First-principles data

r²SCAN+rVV10 predicts that the ligand transfer F* + AlCl(CH3)2 → CH3* + AlFCl(CH3), which hands CH3 to a top In atom (originally bonded to 6 F; already with 2 CH3 in place of as many F) on (01-12) facet of InF3 (surface unit cell of 1.17 nm²) (remark: other bonds change too) has a Bader charge on the reacting F atom in the transition state of -0.88 e, a Bader charge on the reacting Al atom in the transition state of 2.44 e and a Bader charge on the reacting C atom in the transition state of -0.43 e. r²SCAN+rVV10 predicts that the ligand transfer F* + Hhfac → hfac* + HF, which hands hfac to a top Ga atom (originally bonded to 5 F) on five-coordinate site of GaF3(01-12) (surface unit cell of 2.01 nm²) has a Bader charge on the reacting F atom in the transition state of -0.73 e and a Bader charge on the reacting H atom in the transition state of 0.73 e. r²SCAN+rVV10 gives the ligand transfer F* + B(NMe2)3 → NMe2* + BF(NMe2)2, which hands NMe2 to a top Ga atom (originally bonded to 3 F and 2 O) on fluorinated (010)-oriented beta-phase Ga2O3, fluorine areal density 11.6×10¹⁴ cm⁻² (surface unit cell of 1.37 nm²) (remark: the surface is metastable, as it has a lower form) a Bader charge on the reacting F atom in the transition state of -0.83 e, a Bader charge on the reacting B atom in the transition state of 2.30 e and a Bader charge on the reacting N atom in the transition state of -1.17 e. r²SCAN+rVV10 gives the ligand transfer F* + TiCl4 → Cl* + TiFCl3, which hands Cl to a top Hf atom (originally bonded to 6 F) on amorphous HfF4 (surface unit cell of 1.39 nm²) (remark: one site of one small amorphous model) a Bader charge on the reacting F atom in the transition state of -0.73 e, a Bader charge on the reacting Hf atom in the transition state of 2.85 e, a Bader charge on the reacting Ti atom in the transition state of 2.12 e and a Bader charge on the reacting Cl atom in the transition state of -0.62 e.